Simulation summary

crystal	system	functional	calculated energy band gap [eV]
Ga6TeSe2S3	sheet	HSE06@PBE	2.57